DFT results

Task: estimate the hybrid DFT (HSE06) result for an extra F atom at the dangling bond of a C atom bound to three Si atoms near the interface in model 2 of SiO2 on the (0001) and (000-1) faces of 4H-SiC (0.9 Å into the 4H-SiC from interface 2, the C face, (000-1), of 4H-SiC against SiO2) (remark: one site in one model; the site was built around H, so may be tight; a lower structure may be missing; not checked against measurements).
Answer: passivation reaction energy (negative if exothermic) exchanging atoms with F2 molecules (Fermi level at mid-gap of 4H-SiC) -2.74 eV and passivation reaction energy (negative if exothermic) from HF, releasing 1/2 H2 (Fermi level at mid-gap of 4H-SiC) 0.17 eV